{"compound": "CsK2PbCl5", "space_group": "Immm", "method": "r2SCAN+rVV10", "effective hole mass parallel to a [m0]": 0.24, "effective mass of holes in the b direction [m0]": 2.5}
{"compound": "Rh3BaSi6", "space_group": "Cmcm", "method": "DFT-r2SCAN", "DOS(EF) [per eV per atom]": 0.31}
{"compound": "RuCo2La", "space_group": "R3m", "method": "DFT-r2SCAN", "Ru 4d orbital occupancy per atom": 7.4, "ruthenium 4d band centre (filled states only, Fermi level at zero) [eV]": -2.52}
{"compound": "InMgKAs2", "space_group": "C2/m", "method": "r2SCAN+rVV10", "K 3p orbital occupancy per atom": 6.0, "occupied K 3p band center relative to the valence band maximum [eV]": -14.25, "In 5s orbital occupancy per atom": 1.1, "occupied In 5s band center relative to the valence band maximum [eV]": -5.74, "In 5p orbital occupancy per atom": 1.8, "As 4s orbital occupancy per atom": 1.7}
{"compound": "Pt5TlSi", "space_group": "P4/mmm", "method": "DFT-r2SCAN", "single-crystal elastic constant C11 [GPa]": 283, "single-crystal elastic constant C12 [GPa]": 212, "single-crystal elastic constant C13 [GPa]": 151, "single-crystal elastic constant C33 [GPa]": 280, "single-crystal elastic constant C44 [GPa]": 52.4, "single-crystal elastic constant C66 [GPa]": 109}
{"compound": "InMgRbAs2", "space_group": "C2/m", "method": "r2SCAN+rVV10", "theoretical band gap [eV]": 0.98}
{"compound": "Hg2PbTl2Se4", "space_group": "C2/m", "method": "r2SCAN+rVV10", "E_f [eV atom⁻¹]": -0.37}
{"compound": "rhodium vanadate", "space_group": "I41md", "method": "DFT-r2SCAN", "mass density [g/cm3]": 5.96}
{"compound": "PdPtZnAl", "space_group": "F-43m", "method": "DFT-r2SCAN", "unscreened plasma energy of the conduction electrons [eV]": 8.16, "lowest plasmon energy ħω_pl [eV]": 19.32, "plasmonic figure of merit −ε′/ε″ at 633 nm": 1.7, "solar absorptance at zero transmittance [%]": 25, "daylight transmission at 10 nm thickness [%]": 54, "⟨ε2^inter⟩ (800–2500 nm)": 9.3}
{"compound": "SnMg5Ca6", "space_group": "Cmmm", "system": "119Sn Mössbauer spectrum", "method": "DFT-r2SCAN", "δIS (Sn, rel. to CaSnO3 or SnO2) [mm/s]": 2.02, "Sn quadrupole splitting [mm/s]": 0.22, "Vzz at the Sn nucleus [×10²¹ V/m²]": -2.64, "EFG asymmetry parameter η at the Sn site": 0.09}
{"compound": "TmNi3Ga2", "space_group": "P6/mmm", "method": "DFT-r2SCAN", "average volume per atom [Å^3/atom]": 14.4}
{"compound": "AuSmGe", "space_group": "P63mc", "method": "DFT-r2SCAN", "absorption cross section per particle volume (C_abs/V) for a small sphere immersed in water, 400 to 700 nm [μm²/μm³]": 17, "absorption cross section per particle volume (C_abs/V) for a small sphere immersed in water, 700 to 1350 nm [μm²/μm³]": 1.6}
{"compound": "ReRbCsS4", "space_group": "P21/m", "method": "r2SCAN+rVV10", "Re local moment [μB]": 0.45}
{"compound": "CoTiY", "space_group": "P4/nmm", "method": "DFT-r2SCAN", "Drude plasma energy ħΩ_p [eV]": 3.53, "rms Fermi velocity ⟨v_F²⟩^(1/2) [×10⁵ m/s]": 2.58, "ρλ [×10⁻¹⁶ Ω m²]": 10.7, "smallest principal plasma frequency [eV]": 3.29, "largest principal plasma frequency [eV]": 3.64, "product of bulk resistivity and mean free path (ρ0λ) along the optimal axis [×10⁻¹⁶ Ω m²]": 10.2}
{"compound": "RuYLa", "space_group": "P-62m", "method": "DFT-r2SCAN", "L*": 81, "CIELAB a* (+ red, − green)": 3, "yellowness (b*)": -2, "CIELAB chroma C*": 4}
{"compound": "Y3AlTiS7", "space_group": "P63", "method": "DFT-r2SCAN", "Y 4d orbital occupancy per atom": 1.7, "Al 3p orbital occupancy per atom": 1.6, "Ti 3d orbital occupancy per atom": 2.9, "occupied Ti 3d band center relative to the valence band maximum [eV]": -2.22, "S 3p orbital occupancy per atom": 4.8, "occupied S 3p band center relative to the valence band maximum [eV]": -4.04}
{"compound": "InAu2Mg", "space_group": "Pmmn", "method": "DFT-r2SCAN", "mean Bader basin volume V_Bader of Mg [Å^3]": 5.9, "mean Bader basin volume V_Bader of Au [Å^3]": 25.2, "mean Bader basin volume V_Bader of In [Å^3]": 18.1}
{"compound": "AgY2C", "space_group": "R-3m", "method": "DFT-r2SCAN", "Drude plasma energy ħΩ_p [eV]": 3.64, "rms Fermi velocity ⟨v_F²⟩^(1/2) [×10⁵ m/s]": 4.85, "ρλ [×10⁻¹⁶ Ω m²]": 19.2, "smallest principal plasma frequency [eV]": 2.84, "largest principal plasma frequency [eV]": 3.99, "product of bulk resistivity and mean free path (ρ0λ) along the optimal axis [×10⁻¹⁶ Ω m²]": 16.7}
{"compound": "Cr2Ba2TlF11", "space_group": "I4/mmm", "method": "r2SCAN+U shifted to the HSE06 gap", "ordinary refractive index at 589 nm": 1.57, "refractive index along the c axis at 589 nm": 1.56}
{"compound": "Fe2CoRh", "space_group": "P4/mmm", "method": "DFT-r2SCAN", "average volume per atom [Å^3/atom]": 12.4}
{"compound": "Hf2TiPd4Sb4", "space_group": "Pm", "method": "DFT-HSE06", "maximum absolute site-projected moment within Ti spheres [μB]": 0.63}
{"compound": "AgNi4Sc", "space_group": "F-43m", "method": "DFT-r2SCAN", "unscreened plasma energy of the conduction electrons [eV]": 3.24, "lowest plasmon energy ħω_pl [eV]": 8.70, "plasmonic figure of merit −ε′/ε″ at 633 nm": 0.57, "solar absorptance at zero transmittance [%]": 36, "daylight transmission at 10 nm thickness [%]": 26, "⟨ε2^inter⟩ (800–2500 nm)": 55}
{"compound": "MgIr2Zn3Ge2", "space_group": "P3m1", "method": "DFT-r2SCAN", "⟨ε2^inter⟩ (800–2500 nm)": 11}
{"compound": "ZnSrRbCl5", "space_group": "C2/c", "method": "r2SCAN+rVV10 shifted to the HSE06 gap", "static index of refraction (electronic only)": 1.61, "optical permittivity ε_opt": 2.60, "index of refraction at 589 nm": 1.63, "Δn (long-wavelength limit)": 0.016, "optical anisotropy Δn (589 nm)": 0.016, "constringence": 47}